Calculated properties

Within r²SCAN, a nearest-neighbor F$_{\mathrm{O}}$–F$_{\mathrm{O}}$ pair in alpha-BeO (defect charge of -2) (remark: such values missed their lab check) is found to have an initial-state O 1s core-level binding-energy shift relative to the perfect crystal (single atom 2.5 Å from the defect center, lower value of the 2 inequivalent sites at that distance) of -2.02 eV, an initial-state ΔE$_{B}$(O 1s) w.r.t. perfect crystal (one atom at r = 2.5 Å from defect center, higher-valued of 2 site types at this r) of -1.69 eV, a ΔE$_{B}$(O 1s) w.r.t. perfect bulk (initial-state approx., 1 atom, 2.7 Å from defect center) of -1.33 eV, a ΔE$_{B}$(O 1s) w.r.t. perfect bulk (initial-state approx., 1 atom, 3.2 Å from defect center) of -1.24 eV, a ΔE$_{B}$(O 1s) w.r.t. perfect bulk (initial-state approx., 1 atom, 3.3 Å from defect center) of -1.16 eV and an initial-state O 1s core-level binding-energy shift relative to the perfect crystal (single atom 3.5 Å from the defect center, lower value of the 2 inequivalent sites at that distance) of -2.20 eV. Within r²SCAN, Al on Zr's site next to Ga on Zr's site in monoclinic ZrO2 (P21/c) (charge 0) (remark: such values missed their lab check) is found to have a ΔE$_{B}$(O 1s) w.r.t. perfect bulk (initial-state approx., 1 atom, 4.9 Å from defect center) of 0.30 eV. A nearest-neighbor Si$_{\mathrm{Hf}}$–Ti$_{\mathrm{Hf}}$ pair in monoclinic HfO$_{2}$ (defect charge of 0) was studied in r²SCAN (remark: such values missed their lab check), where its ΔE$_{B}$(O 1s) w.r.t. perfect bulk (initial-state approx., 1 atom, 4.3 Å from defect center) equals -0.70 eV. Within r²SCAN, a nearest-neighbor Hf$_{\mathrm{La}}$–H$_{\mathrm{i}}$ pair in hexagonal La$_{2}$O$_{3}$ (P-3m1) (net charge +2, at the O lattice position having 4 La atoms 2.37 to 2.45 Å away) (remark: such values missed their lab check) is found to have a ΔE$_{B}$(O 1s) w.r.t. perfect bulk (initial-state approx., 1 atom, 3.5 Å from defect center) of 0.30 eV and a ΔE$_{B}$(O 1s) w.r.t. perfect bulk (initial-state approx., 1 atom, 3.8 Å from defect center) of 0.29 eV. Within r²SCAN, a nearest-neighbor Na$_{\mathrm{Mg}}$–V$_{\mathrm{O}}$ pair in rock-salt MgO (defect charge of -1) (remark: such values missed their lab check) is found to have a mean initial-state O 1s binding energy shift of 4 atoms at 2.5 Å from the defect centre, relative to the pristine crystal of -0.84 eV and a ΔE$_{B}$(O 1s) w.r.t. perfect bulk (initial-state approx., 1 atom, 3.3 Å from defect center) of -0.84 eV. A nearest-neighbor Al$_{\mathrm{Zr}}$–Ta$_{\mathrm{Hf}}$ pair in ordered Hf$_{0.5}$Zr$_{0.5}$O$_{2}$ (Pc) (defect with net charge 0 in the polar orthorhombic polymorph, (001) planes occupied alternately by hafnium and zirconium) was studied in r²SCAN (remark: such values missed their lab check), where its ΔE$_{B}$(O 1s) w.r.t. perfect bulk (initial-state approx., 1 atom, 2.8 Å from defect center) equals 0.04 eV, its ΔE$_{B}$(O 1s) w.r.t. perfect bulk (initial-state approx., 1 atom, 3.2 Å from defect center) equals -0.01 eV, its ΔE$_{B}$(O 1s) w.r.t. perfect bulk (initial-state approx., 1 atom, 3.3 Å from defect center) equals -0.23 eV, its ΔE$_{B}$(O 1s) w.r.t. perfect bulk (initial-state approx., 1 atom, 3.7 Å from defect center) equals -0.21 eV, its initial-state O 1s core-level binding-energy shift relative to the perfect crystal (single atom 3.9 Å from the defect center, lower value of the 2 inequivalent sites at that distance) equals -0.15 eV and its initial-state ΔE$_{B}$(O 1s) w.r.t. perfect crystal (one atom at r = 3.9 Å from defect center, higher-valued of 2 site types at this r) equals 0.34 eV. A nearest-neighbor Zr$_{\mathrm{Sc}}$–V$_{\mathrm{O}}$ pair in C-type O$_{3}$Sc$_{2}$ (net charge +1, at the Sc lattice position having 6 O atoms 2.08 to 2.16 Å away) was studied in r²SCAN (remark: such values missed their lab check), where its initial-state O 1s core-level binding-energy shift relative to the perfect crystal (single atom 2.2 Å from the defect center, lower value of the 2 inequivalent sites at that distance) equals 0.53 eV, its initial-state ΔE$_{B}$(O 1s) w.r.t. perfect crystal (one atom at r = 2.2 Å from defect center, higher-valued of 2 site types at this r) equals 0.59 eV, its ΔE$_{B}$(O 1s) w.r.t. perfect bulk (initial-state approx., 1 atom, 2.4 Å from defect center) equals 0.59 eV, its ΔE$_{B}$(O 1s) w.r.t. perfect bulk (initial-state approx., 1 atom, 2.6 Å from defect center) equals 0.56 eV, its initial-state O 1s core-level binding-energy shift relative to the perfect crystal (single atom 3.0 Å from the defect center, lower value of the 2 inequivalent sites at that distance) equals 0.29 eV and its initial-state ΔE$_{B}$(O 1s) w.r.t. perfect crystal (one atom at r = 3.0 Å from defect center, higher-valued of 2 site types at this r) equals 0.60 eV. La on Al's site next to Zn on Al's site in alpha-Al2O3 (R-3c) (charge -1) was studied in r²SCAN (remark: such values missed their lab check), where its ΔE$_{B}$(O 1s) w.r.t. perfect bulk (initial-state approx., 1 atom, 1.3 Å from defect center) equals -1.19 eV, its ΔE$_{B}$(O 1s) w.r.t. perfect bulk (initial-state approx., 1 atom, 1.8 Å from defect center) equals -0.25 eV, its ΔE$_{B}$(O 1s) w.r.t. perfect bulk (initial-state approx., 1 atom, 2.1 Å from defect center) equals -0.67 eV, its ΔE$_{B}$(O 1s) w.r.t. perfect bulk (initial-state approx., 1 atom, 2.5 Å from defect center) equals -0.03 eV, its initial-state O 1s core-level binding-energy shift relative to the perfect crystal (single atom 2.7 Å from the defect center, lower value of the 2 inequivalent sites at that distance) equals -0.75 eV and its initial-state ΔE$_{B}$(O 1s) w.r.t. perfect crystal (one atom at r = 2.7 Å from defect center, higher-valued of 2 site types at this r) equals -0.66 eV. Within r²SCAN, a nearest-neighbor Al$_{\mathrm{Ga}}$–Ge$_{\mathrm{Ga}}$ pair in monoclinic Ga$_{2}$O$_{3}$ (net charge +1, at one Ga lattice position having 6 O atoms 1.94 to 2.07 Å away and another having 4 O atoms 1.84 to 1.87 Å away) (remark: such values missed their lab check) is found to have a ΔE$_{B}$(O 1s) w.r.t. perfect bulk (initial-state approx., 1 atom, 3.1 Å from defect center) of 0.78 eV and a ΔE$_{B}$(O 1s) w.r.t. perfect bulk (initial-state approx., 1 atom, 3.6 Å from defect center) of 0.20 eV. A nearest-neighbor Si$_{\mathrm{Hf}}$–V$_{\mathrm{O}}$ pair in zircon-type HfO$_{4}$Si (defect charge of +2) was studied in r²SCAN (remark: such values missed their lab check), where its O 1s BE(defective) − BE(pristine), initial state only, 2-atom mean for the lower-valued of 2 kinds of site at 1.7 Å from the defect centre equals 0.70 eV, its initial-state ΔE$_{B}$(O 1s) w.r.t. perfect crystal (one atom at r = 1.7 Å from defect center, higher-valued of 2 site types at this r) equals 0.90 eV, its ΔE$_{B}$(O 1s) w.r.t. perfect bulk (initial-state approx., 1 atom, 2.5 Å from defect center) equals -0.05 eV, its ΔE$_{B}$(O 1s) w.r.t. perfect bulk (initial-state approx., 1 atom, 2.7 Å from defect center) equals 0.76 eV, its mean initial-state O 1s binding energy shift of 2 atoms at 2.9 Å from the defect centre, relative to the pristine crystal equals 0.99 eV and its ΔE$_{B}$(O 1s) w.r.t. perfect bulk (initial-state approx., 1 atom, 3.4 Å from defect center) equals 0.52 eV. Rh$_{\mathrm{Ti}}$ in rutile O$_{2}$Ti (defect charge of -1) was studied in r²SCAN (remark: such values missed their lab check), where its mean initial-state O 1s binding energy shift of 6 atoms at 2.0 Å from the defect centre, relative to the pristine crystal equals 0.26 eV, its mean initial-state O 1s binding energy shift of 4 atoms at 3.5 Å from the defect centre, relative to the pristine crystal equals 0.03 eV and its ΔE$_{B}$(O 1s) w.r.t. perfect bulk (initial-state approx., 1 atom, 3.6 Å from defect center) equals 0.02 eV. Within r²SCAN, a nearest-neighbor Al$_{\mathrm{Y}}$–O$_{\mathrm{i}}$ pair in bixbyite O$_{3}$Y$_{2}$ (net charge 0, at the Y lattice position having 6 O atoms 2.25 to 2.33 Å away) (remark: such values missed their lab check) is found to have an initial-state ΔE$_{B}$(O 1s) w.r.t. perfect crystal (one atom at r = 2.7 Å from defect center, higher-valued of 2 site types at this r) of 0.14 eV, a ΔE$_{B}$(O 1s) w.r.t. perfect bulk (initial-state approx., 1 atom, 3.6 Å from defect center) of 0.00 eV, a mean initial-state O 1s binding energy shift of 2 atoms at 3.9 Å from the defect centre, relative to the pristine crystal of -0.07 eV, a ΔE$_{B}$(O 1s) w.r.t. perfect bulk (initial-state approx., 1 atom, 5.1 Å from defect center) of -0.17 eV and a ΔE$_{B}$(O 1s) w.r.t. perfect bulk (initial-state approx., 1 atom, 5.5 Å from defect center) of 0.14 eV.